| Formula | Space group | Case | Method | Remark | Result |
|---|---|---|---|---|---|
| isolated neutral H–Nb diatomic system | - | lowest electronic state found, head-on collision, by centre-of-mass energy | scalar-relativistic LDA | not checked against measurements | minimum internuclear distance at a collision energy of 1000 eV 0.1829 Å; minimum internuclear distance at a collision energy of 3000 eV 0.0973 Å |
| a-Al2O3 (7.2 OH nm⁻²) with adsorbed Mo(C6H6) formed from Mo(C6H6)2 by release of C6H6 | - | reaction Mo(C6H6)* + H2 → Mo(H2)* + C6H6 (with the co-reactant's H-H bond parted), 1.11 nm² cell | optB88-vdW//r²SCAN+rVV10 | not checked against measurements; one patch of a glass that a learned potential made; the precursor's own reaction is doubtful; the slab has a lower form | reaction energy from the separated reactants to the separated products 1.48 eV |
| non-crystalline In–Ga–Zn oxide with [In]:[Ga]:[Zn] = 1:1:2 | - | O atom (bonded to 2 In and 2 Zn; 2.96 Å from the defect) at interstitial H (charge -1; as H on metal; nearest metals Zn at 1.7 Å, In at 2.1 Å, Zn at 2.3 Å, Ga at 2.6 Å and In at 3.2 Å) | HSE06 on r²SCAN geometries | such values missed their lab check; a learned potential made the glass; usually not the lowest form at this charge; the sign means little, as η is near 1 | ¹⁷O quadrupolar coupling constant C_Q -1.93 MHz |
| N/F co-substituted rutile TiO2 (1 N and 1 F per 16 f.u., each replacing one O) | - | lowest arrangement found, stress-free, space group Fmm2, the ideal rutile cell's axes a ≤ b, single domain at 0 K and fixed strain | PBEsol | the same calculation in r2SCAN+rVV10 missed its lab check; functionals disagree on how polar it is; the cell is polar, so this may be a frozen ferroelectric's response; undoped rutile TiO2 comes out much too soft | dielectric constant along c between fields of ±1 MV/cm 309; ΔPc at 1 MV/cm 27.29 μC/cm²; energy stored per unit volume in a 1 MV/cm field parallel to c 8.89 J/cm³ |
| single O atom inserted into amorphous Ta4N | - | in one cell, at the highest saddle of the easiest endless path, with nearby atoms Ta 2.02, Ta 2.05, Ta 2.08, Ta 2.09 Å away, without zero-point energy | RPBE on rescaled r²SCAN geometries | not checked against measurements; a most stable site has a host atom moved to another place, and a lower one may have been missed; for H in metallic glasses such barriers are mostly above the measured ones; a learned potential made the glass | Ea,diff 1.66 eV |
| gold | Fm-3m | Te replacing Au at the peak of the γ-surface path for a 1/6[11-2] displacement on (111) | r²SCAN | not checked against measurements | E_seg at the site nearest the fault plane, negative for binding -0.163 eV; change in fault energy per 1% of sites, estimated for a dilute random solid solution -4.6 mJ/m² |
| β-carborundum | - | Mo_C center, charge +2, Mo relaxed off the site | HSE06 (partly with r²SCAN force constants) + T-matrix | not checked against measurements; the defect's scattering is probably a little low; a weak resonance can come from the cell's size; from a small supercell, whose images affect the defect strongly | resonance frequency for phonon scattering 3.6 THz |
| SiGe (F-43m) with N replacing 3.12% of the Ge atoms (7.3×10²⁰ cm⁻³) | - | ordered alloy, periodic array of neutral dopants, at the undoped r2SCAN lattice, site symmetry 3m | r²SCAN | not checked against measurements | average bond length around N 2.183 Å; minimum nearest-neighbor bond length d_min of N 1.850 Å; maximum nearest-neighbor (NN) distance d_max of N 3.180 Å; N offset from the regular lattice position 0.62 Å; spin magnetic moment per dopant atom 1 μ_B; average nearest-neighbor distance of the replaced atom in the undoped crystal 2.402 Å |
| beta-trisilicon tetranitride | - | C_i center, charge 0, Cs symmetry, atom: the defect's C, with 1 N and 3 Si as neighbours | r²SCAN | - | Einstein wavenumber ν̃_E in the stiffest direction with the remaining atoms held fixed 857 cm-1; Einstein wavenumber along the intermediate principal axis (all other atoms fixed) 788 cm-1; lowest principal Einstein frequency of the atom with the rest of the lattice held fixed 788 cm-1 |
| loss of one Cl atom from adsorbed SiCl4 to the Ni/Si-terminated NiSi(111) surface, leaving SiCl3* and Cl* | - | - | rev-vdW-DF2 | this method missed its lab check | forward barrier Ea,fwd, referenced to the adsorbed reactant 0.52 eV; TS energy vs. gas-phase reactant 0.11 eV |
| amorphous In-Zn oxide (In:Zn = 1:1) | - | Zn atom (bonded to 4 O; 3.21 Å from the defect) at interstitial H (charge -1; as a hydroxyl; nearest metals In at 2.3 Å, In at 2.7 Å, Zn at 2.8 Å, In at 2.8 Å and Zn at 3.0 Å) | HSE06 on r²SCAN geometries | such values missed their lab check; a learned potential made the glass; it may ionize in a larger cell; metals trap two of the electrons, and in HSE06 such forms are almost never as stable as charge +1; includes a lasting rearrangement of the glass | QCC C_Q for Zn-67 13.9 MHz |
| the aqueous half-reaction [VO3Cl]²⁻ + H2O + H⁺ + e⁻ ⇌ [VOCl(OH)3]²⁻ | - | - | ωB97M-V/SMD//B3LYP-D4 with no outer waters | this method missed its lab check; the method's mean absolute error on like measurements is 0.49 V | standard electrode potential vs SHE 0.63 V |
| SiClF3* on the Ni-terminated δ-Ni2Si(100) surface (axes b < a < c) | - | - | detailed balance with unit sticking on rev-vdW-DF2 | this method missed its lab check on binding energies | log10 of the desorption rate constant in s⁻¹ at 200 °C 11.4; log10 of the desorption rate constant in s⁻¹ at 300 °C 12.1; log10 of the desorption rate constant in s⁻¹ at 400 °C 12.5 |
| Si–Si bond scission in Si(SiH3)F2-SiH3 (Si cluster model) by aqueous F⁻ in the presence of NH4⁺ | - | 3 further explicit waters, etchant at 1 mol/L, its parts already together, an alternative to the lowest path found, associative path | r²SCAN-D4/SMD//B3LYP-D4 | this method missed its lab check; rough, as a constrained structure stands in for a saddle | largest free energy barrier at 25 °C measured from the reactants or any preceding minimum 65.4 kJ/mol |
| Cl atom transfer from adsorbed AlBrCl2 to the Al-terminated Al3Ti(110) surface, leaving AlBrCl* | - | - | RPBE//rev-vdW-DF2 | this method puts whole depositions too far uphill | energy change of the surface reaction, each species adsorbed on its own 0.10 eV |
| non-crystalline In–Ga–Zn oxide with [In]:[Ga]:[Zn] = 2:1:1 | - | In atom (bonded to 5 O at 2.07 to 2.40 Å), defect-free, quenched sample 4 | LAK on r²SCAN geometries | such values missed their lab check, which had only other elements; a learned potential made the glass; the sign means little, as η is near 1 | ¹¹⁵In quadrupolar coupling constant C_Q 338 MHz |
| aluminium arsenide (AlAs) | F-43m | intrinsic-type stacking fault on the (111) plane, under 2% tensile biaxial strain in the plane | PBEsol on r²SCAN geometries | not checked against measurements | planar fault energy 27.9 mJ/m² |
| Si–N hydrolysis of SiH3-NHSiH3 (H-rich nitride/polysilazane cluster model) in pure water | - | 3 further explicit waters, in pure water, associative path | DLPNO-CCSD(T)/CBS//B3LYP-D4 plus ωB97M-V/SMD solvation | this method missed its lab check; the change with temperature is unreliable; ωB97M-V's Si-N barriers are far below those from measured etch rates | log10 of the Eyring rate constant per bond (s⁻¹) in pure water at 80 °C -4.7; log10 of the Eyring rate constant per bond (s⁻¹) in pure water at 160 °C -2.9 |
| non-crystalline In–Ga–Zn oxide with [In]:[Ga]:[Zn] = 1:3:2 | - | Zn atom (neighbours O at 1.91, 1.95 and 2.10 Å; H at 1.61 Å; nearest metal Ga at 2.99 Å; 1.61 Å from the defect) at interstitial H (charge -1; as H on metal; nearest metals Zn at 1.6 Å, In at 2.1 Å, Ga at 2.4 Å, Ga at 3.1 Å and Ga at 3.2 Å) | r²SCAN | not checked against measurements; a learned potential made the glass; usually not the lowest form at this charge; includes a lasting rearrangement of the glass; without the cell's charged background, about 0.2 eV higher per unit of positive charge; with the core hole its sign may differ | initial-state zinc 1s core-electron binding energy minus its mean value in the film without defects 0.62 eV; initial-state contribution to the Zn 1s binding energy shift, referenced to the same atom with no defect present 0.33 eV |
| silicon (100) surface in the 2×1 reconstruction with one fluorine atom at each end of every dimer | - | etch step (*Si)2SnF2 + HF(g) → (*Si)SnF3 + *SiH (HF breaking the Sn-Si back bond; once the site has reacted with 1 F2; Sn in place of the reacting Si atom), 1.18 nm² cell | HSE06-D3(BJ)//r²SCAN+rVV10 | not checked against measurements | energy of adsorption before reaction (negative = favourable) -0.34 eV; ΔE (separated reactants → product) 0.10 eV |
| moly disilicide (MoSi2) | I4/mmm | free-standing (001) slab, 0.78 nm thick,, 6 atomic layers, both faces Si-terminated and cut 1.29 Å above the next Mo layer, with 9.7 H atoms/nm² adsorbed in an ordered layer on the top face | PBEsol on rescaled r²SCAN geometries | this method missed its lab check on elements' work functions | (Φ_top + Φ_bottom)/2 4.59 eV |
| an O vacancy with added S near the interface of amorphous SiO2 on amorphous InGaZnO4 (model 2) | - | 2.3 Å into the amorphous InGaZnO4 from interface 1 | TASK | one site in one model; shallow levels aren't counted; includes a wider rearrangement of the stack | stable charge state at the a-InGaZnO4 VBM 2 e; equilibrium charge state at EF = EC in a-InGaZnO4 0.00 e |
| Ge–N bond cleavage in Ge(OH)3-NH2 (a cluster model of an oxidized germanium nitride surface) by HF2⁻ in aqueous solution | - | 3 further explicit waters, etchant at 1 mol/L, associative path | ωB97M-V/SMD//B3LYP-D4 | this method missed its lab check | relative electronic energy of the product complex (separated reactants set to zero) -102.8 kJ/mol |
| AlN, layered hexagonal, buckling suppressed by constraint, In dopant on 25% of cation sites | - | stress-free, one quasi-random Al36In12N48 cell | LDA | not checked against measurements | a-axis lattice parameter 3.373 Å; unit-cell parameter c 4.376 Å |